Computed values

Ni₃O₄ (space group Cmmm, no. 65); DFT-r2SCAN (remark: not the ground state; doubtful); volume 9 Å³ per atom